Calculated properties

r²SCAN+rVV10 run on Si(110) surface with each topmost Si atom bonded to one H atom, etch step (*Si)(*SiH)2Si(NH2) + HF(g) → (*Si)(*SiH)SiF(NH2) + *SiH2 (HF breaking the Si-Si chain bond), simulation cell of 1.25 nm² finished: newly formed Si–F bond distance in the product state = 1.63 angstrom, newly formed Si–H bond distance in the product state = 1.50 angstrom